First-principles data

* LiB6C (Amm2), Be substituting for Li, 1 in 8: DD-r2SCANH calculated largest energy gap near the Fermi level 1.083 eV, calculated energy of the lowest unoccupied state relative to the highest occupied state 0.000 eV
* monoclinic Cd5ZnS3Se3 (Cm), neutral cadmium vacancy (site 4 of 5), simulation box of 24 atoms: hybrid DFT (HSE06) calculated largest energy gap near the Fermi level 1.610 eV, calculated energy of the lowest unoccupied state relative to the highest occupied state 0.000 eV, total magnetic moment per cell 2 μ_B, maximum atom-resolved spin moment 0.396 μ_B
* rutile SnO2 (P42/mnm), Ag substituting for Sn, 1 in 8: r2SCAN+rVV10 (remark: doubtful) calculated largest energy gap near the Fermi level 0.413 eV; vs lab value: undoped SnO2 (P42/mnm): band gap = 3.6 eV (bulk)
* tetragonal CaSnS2 (P4/nmm), germanium at the tin position, 1 of 8 replaced: DFT (r2SCAN) (remark: doubtful: the k-points may have missed a band edge, or a crossing of bands) calculated largest energy gap near the Fermi level 0.491 eV, calculated energy of the lowest unoccupied state relative to the highest occupied state 0.491 eV
* orthorhombic MgCdZnSe3 (Imm2), neutral hydrogen interstitial defect, simulation box of 30 atoms: DFT (LDA) calculated largest energy gap near the Fermi level 0.567 eV, calculated energy of the lowest unoccupied state relative to the highest occupied state 0.295 eV
* monoclinic BiIn3Se6 (P2_1/m): SCAN+rVV10 calculated largest energy gap near the Fermi level 1.284 eV, calculated energy of the lowest unoccupied state relative to the highest occupied state 1.284 eV
* geikielite (MgTiO3) (R-3): r2SCAN0 calculated largest energy gap near the Fermi level 6.494 eV, calculated energy of the lowest unoccupied state relative to the highest occupied state 6.494 eV; vs lab value: band gap = 3.7 eV (298 K)
* hexagonal BeLa3CrS7 (P6_3), neutral sulfur vacancy (site 3 of 3), simulation box of 24 atoms: DD-r2SCANH (remark: not the ground state) calculated largest energy gap near the Fermi level 1.666 eV, calculated energy of the lowest unoccupied state relative to the highest occupied state 1.666 eV, total magnetic moment per cell 8 μ_B, maximum atom-resolved spin moment 3.710 μ_B